EuFe₂Ni₃P₃ in Cmcm by PBE+U => lattice constant a 3.576 Å, b 11.83 Å, cell length c 11.40 Å
Al₂Cs₂O₃S in R3̄m, +1.5% biaxial strain parallel to (0001) by PBE => lattice constant a 5.926 Å, cell length c 16.89 Å, crystal density 3.876 g/cm^3, mean NN distance 2.277 Å, minimum distance from S to its nearest neighbors 2.364 Å, d_max from S to its first coordination shell 2.364 Å
N₂NbTa in P6̄m2, +1% biaxial strain parallel to (0001) by PBE => lattice constant a 3.003 Å, cell length c 5.563 Å, crystal density 11.54 g/cm^3, mean NN distance 2.221 Å, minimum distance from Ta to its nearest neighbors 2.220 Å, d_max from Ta to its first coordination shell 2.220 Å
Ge₃O₉Sb₂, two-dimensional (2D) nanosheet, uniaxially strained in-plane by +1.5%, normal to a shortest lattice vector by r2SCAN => lattice constant a 7.334 Å, b 7.269 Å, mean NN distance 1.775 Å, vertical height h between the lowest and highest atoms 4.793 Å, minimum distance from O to its nearest neighbors 1.744 Å, d_max from O to its first coordination shell 1.947 Å